r²SCAN molecular dynamics predicts that the recoil ejection of Br from the surface of surface obtained by adding 10.7 Br atoms per nm² to bare Mo(110) (PKA: outermost Br with 1 Br–Mo bond to the surface, E_PKA = 2.502 eV, direction: outward normal, cell: 0.84 nm², temperature: 0 K, one trajectory) (remark: the fragment may still share charge with the slab where its flight was stopped) has a maximum attractive force on the departing Br atom of 0.81 eV/Å, a displacement of Br along the outward surface normal at the maximum restoring force of 1.00 Å, an outgoing angle θ_out measured from the normal as the Br gets clear of the surface of 0 °, an E_kin,∥(Br) on clearing the surface of 0.00 eV, a total kinetic energy of the slab atoms at the moment the Br comes clear of 0.08 eV and a maximum substrate atom displacement at the moment of Br escape of 0.46 Å.